When BiNbHTe [R3m, rhombohedral] is calculated with PBE, the magnetic moment per atom is 0.00 μB per atom.